First-principles data

a-SiO2 slab with 4.1 surface OH per nm², triethylaluminium adsorbed on a full inhibitor layer of (dimethylamino)trimethylsilane (bound by SiMe3(NMe2) + H* → SiC3H9* + C2H7N; 2.8 per nm²), less one molecule per cell,, lateral cell area: 1.45 nm² | transition-state theory on rev-vdW-DF2//r2SCAN+rVV10 (remark: not checked against measurements; one patch of a glass that a learned potential made; the slab has a lower form; with estimated vibrations) | Arrhenius activation energy of molecular desorption (250 °C): 0.84 eV | log10 of the rate constant of molecular desorption in s⁻¹ (150 °C): 9.4 | log10 of the rate constant of molecular desorption in s⁻¹ (250 °C): 11.4 | log10 of the rate constant of molecular desorption in s⁻¹ (350 °C): 12.6
Ru(0001) (clean surface), butylamine adsorbed, lateral cell area: 1.01 nm² | transition-state theory on r2SCAN+rVV10 | Arrhenius activation energy of molecular desorption (250 °C): 1.78 eV | log10 of the prefactor of molecular desorption in s⁻¹ (250 °C): 18.1 | log10 of the rate constant of molecular desorption in s⁻¹ (150 °C): -3.1 | log10 of the rate constant of molecular desorption in s⁻¹ (250 °C): 1.0 | log10 of the rate constant of molecular desorption in s⁻¹ (350 °C): 3.7 | log10 of the rate constant of molecular desorption in s⁻¹ (450 °C): 5.7
Co(0001) (clean surface), bis(dimethylamino)dimethylsilane adsorbed, lateral cell area: 0.84 nm² | transition-state theory on r2SCAN+rVV10 (remark: crowded by its periodic images) | Arrhenius activation energy of molecular desorption (250 °C): 1.34 eV | log10 of the prefactor of molecular desorption in s⁻¹ (250 °C): 20.3 | log10 of the rate constant of molecular desorption in s⁻¹ (150 °C): 4.3 | log10 of the rate constant of molecular desorption in s⁻¹ (250 °C): 7.3 | log10 of the rate constant of molecular desorption in s⁻¹ (350 °C): 9.4 | log10 of the rate constant of molecular desorption in s⁻¹ (450 °C): 10.9
clean (100)-oriented TiN surface, bis(cyclopentadienyl)ruthenium adsorbed on a full inhibitor layer of bis(dimethylamino)dimethylsilane (bound by SiMe2(NMe2)2 → SiC4H12N* + C2H6N*; 1.1 per nm²), less one molecule per cell,, lateral cell area: 1.78 nm² | transition-state theory on rev-vdW-DF2//r2SCAN+rVV10 (remark: not checked against measurements; with estimated vibrations) | Arrhenius activation energy of molecular desorption (250 °C): 0.58 eV | log10 of the rate constant of molecular desorption in s⁻¹ (150 °C): 9.4 | log10 of the rate constant of molecular desorption in s⁻¹ (250 °C): 10.7 | log10 of the rate constant of molecular desorption in s⁻¹ (350 °C): 11.6
a-HfO2 slab with 6.7 surface OH per nm², H2O adsorbed on a full inhibitor layer of butanethiol (bound by BuSH + OH* → C4H9S* + H2O; 3.3 per nm²), lateral cell area: 1.19 nm² | transition-state theory on r2SCAN+rVV10 (remark: this method missed its lab check on layers' densities and losses; one patch of a glass that a learned potential made) | Arrhenius activation energy of molecular desorption (250 °C): 0.60 eV | log10 of the prefactor of molecular desorption in s⁻¹ (250 °C): 16.1 | log10 of the rate constant of molecular desorption in s⁻¹ (150 °C): 9.0 | log10 of the rate constant of molecular desorption in s⁻¹ (250 °C): 10.4 | log10 of the rate constant of molecular desorption in s⁻¹ (350 °C): 11.3 | log10 of the rate constant of molecular desorption in s⁻¹ (450 °C): 12.0
bare W(110), MoCl5 adsorbed on a full inhibitor layer of pyridine (bound by pyridine → C5H4N* + ½ H2; 4.7 per nm²), 1.48 nm² cell | transition-state theory on rev-vdW-DF2//r2SCAN+rVV10 (remark: not checked against measurements; each molecule is taken to wait as the bound ion; the adsorbed precursor is ionized, so this holds only at about one per cell; with estimated vibrations) | Arrhenius activation energy of molecular desorption (400 °C): 1.65 eV | log10 of the rate constant of molecular desorption in s⁻¹ (250 °C): 0.9 | log10 of the rate constant of molecular desorption in s⁻¹ (400 °C): 4.5 | log10 of the rate constant of molecular desorption in s⁻¹ (550 °C): 6.7
a-Ta2O5 slab with 4.7 surface OH per nm², MoOCl4 adsorbed, lateral cell area: 1.27 nm² | transition-state theory on r2SCAN+rVV10 (remark: not checked against measurements; includes a surface proton's move; one patch of a glass that a learned potential made; the slab has a lower form) | Arrhenius activation energy of molecular desorption (250 °C): 1.53 eV | log10 of the prefactor of molecular desorption in s⁻¹ (250 °C): 17.4 | log10 of the rate constant of molecular desorption in s⁻¹ (150 °C): -0.9 | log10 of the rate constant of molecular desorption in s⁻¹ (250 °C): 2.6 | log10 of the rate constant of molecular desorption in s⁻¹ (350 °C): 5.0 | log10 of the rate constant of molecular desorption in s⁻¹ (450 °C): 6.7
a-MoO3 with 4.1 OH/nm² (Mo native oxide model), RuO4 adsorbed, lateral cell area: 1.46 nm² | transition-state theory on HSE06-D3(BJ)//r2SCAN+rVV10 (remark: not checked against measurements; one patch of a glass that a learned potential made) | Arrhenius activation energy of molecular desorption (250 °C): 0.31 eV | log10 of the rate constant of molecular desorption in s⁻¹ (150 °C): 11.9 | log10 of the rate constant of molecular desorption in s⁻¹ (250 °C): 12.7
a-Al2O3 slab with 7.2 surface OH per nm², isopropoxodimethylaluminium adsorbed on a full inhibitor layer of bis(dimethylamino)dimethylsilane (bound by SiMe2(NMe2)2 + H* → SiC4H12N* + C2H7N; 1.8 per nm²), lateral cell area: 1.11 nm² | transition-state theory on rev-vdW-DF2//r2SCAN+rVV10 (remark: not checked against measurements; one patch of a glass that a learned potential made; the slab has a lower form; with estimated vibrations) | Arrhenius activation energy of molecular desorption (250 °C): 1.66 eV | log10 of the rate constant of molecular desorption in s⁻¹ (150 °C): 1.6 | log10 of the rate constant of molecular desorption in s⁻¹ (250 °C): 5.4 | log10 of the rate constant of molecular desorption in s⁻¹ (350 °C): 8.0
hydroxylated monoclinic ZrO2(-111), with 4.5 bridging OH per nm², tricarbonyl(trimethylenemethane)ruthenium adsorbed on a full inhibitor layer of butanethiol (bound by BuSH + OH* → C4H9S* + H2O; 3.0 per nm²), 1.33 nm² cell | transition-state theory on optB88-vdW//r2SCAN+rVV10 (remark: not checked against measurements; with estimated vibrations) | Arrhenius activation energy of molecular desorption (250 °C): 0.84 eV | log10 of the rate constant of molecular desorption in s⁻¹ (150 °C): 7.6 | log10 of the rate constant of molecular desorption in s⁻¹ (250 °C): 9.5 | log10 of the rate constant of molecular desorption in s⁻¹ (350 °C): 10.8
Mo(110) (clean surface), MoO2Cl2 adsorbed on a full inhibitor layer of butanal (bound by butanal → C4H7O* + ½ H2; 5.9 per nm²), lateral cell area: 1.54 nm² | transition-state theory on optB88-vdW//r2SCAN+rVV10 (remark: not checked against measurements; it binds more strongly between the inhibitors; the adsorbed precursor is ionized, so this holds only at about one per cell; with estimated vibrations) | Arrhenius activation energy of molecular desorption (400 °C): 0.63 eV | log10 of the rate constant of molecular desorption in s⁻¹ (250 °C): 10.3 | log10 of the rate constant of molecular desorption in s⁻¹ (400 °C): 11.7 | log10 of the rate constant of molecular desorption in s⁻¹ (550 °C): 12.6
a-TiO2 slab with 4.1 surface OH per nm², HfCl4 adsorbed on a full inhibitor layer of 3-hexyne (bound by hexyne + H* → C6H11*; 2.7 per nm²), less one molecule per cell,, lateral cell area: 1.46 nm² | transition-state theory on optB88-vdW//r2SCAN+rVV10 (remark: not checked against measurements; one patch of a glass that a learned potential made; with estimated vibrations) | Arrhenius activation energy of molecular desorption (250 °C): 2.17 eV | log10 of the rate constant of molecular desorption in s⁻¹ (150 °C): -9.0 | log10 of the rate constant of molecular desorption in s⁻¹ (250 °C): -4.1 | log10 of the rate constant of molecular desorption in s⁻¹ (350 °C): -0.7
Cu2O(100) with a bridging OH density of 5.6 nm⁻², as a model of the native oxide on Cu, (ethylcyclopentadienyl)(pyrrolyl)ruthenium adsorbed, lateral cell area: 1.43 nm² | transition-state theory on optB88-vdW//r2SCAN+rVV10 (remark: not checked against measurements) | Arrhenius activation energy of molecular desorption (250 °C): 1.11 eV | log10 of the rate constant of molecular desorption in s⁻¹ (150 °C): 4.7 | log10 of the rate constant of molecular desorption in s⁻¹ (250 °C): 7.3 | log10 of the rate constant of molecular desorption in s⁻¹ (350 °C): 9.0 | log10 of the rate constant of molecular desorption in s⁻¹ (450 °C): 10.2
amorphous Si3N4, surface groups: 4.3 NH2/nm² + 4.3 NH/nm², tricarbonyl(trimethylenemethane)ruthenium adsorbed on a full inhibitor layer of butanoic acid (bound by nPrCOOH + NH2* → C4H7O2* + NH3; 4.3 per nm²), less one molecule per cell,, lateral cell area: 1.16 nm² | transition-state theory on HSE06-D3(BJ)//r2SCAN+rVV10 (remark: not checked against measurements; one patch of a glass that a learned potential made; the slab has a lower form; with estimated vibrations) | Arrhenius activation energy of molecular desorption (250 °C): 0.50 eV | log10 of the rate constant of molecular desorption in s⁻¹ (150 °C): 11.6 | log10 of the rate constant of molecular desorption in s⁻¹ (250 °C): 12.8
Cu(111) (clean surface), isopropoxodimethylaluminium adsorbed on a full inhibitor layer of acetic acid (bound by AcOH → C2H3O2* + ½ H2; 6.7 per nm²), lateral cell area: 1.48 nm² | transition-state theory on r2SCAN+rVV10 (remark: not checked against measurements; the inhibitors move aside, over an unknown barrier; with estimated vibrations) | Arrhenius activation energy of molecular desorption (250 °C): 0.78 eV | log10 of the prefactor of molecular desorption in s⁻¹ (250 °C): 18.8 | log10 of the rate constant of molecular desorption in s⁻¹ (150 °C): 9.5 | log10 of the rate constant of molecular desorption in s⁻¹ (250 °C): 11.3 | log10 of the rate constant of molecular desorption in s⁻¹ (350 °C): 12.5
bare C54-TiSi2(001), tricarbonyl(trimethylenemethane)ruthenium adsorbed on a full inhibitor layer of butanethiol (bound by BuSH → C4H9S* + H*; 5.1 per nm²), less one molecule per cell,, 1.57 nm² cell | transition-state theory on r2SCAN+rVV10 (remark: not checked against measurements; the slab has a lower form; with estimated vibrations) | Arrhenius activation energy of molecular desorption (250 °C): 0.48 eV | log10 of the prefactor of molecular desorption in s⁻¹ (250 °C): 17.6 | log10 of the rate constant of molecular desorption in s⁻¹ (150 °C): 11.8 | log10 of the rate constant of molecular desorption in s⁻¹ (250 °C): 12.9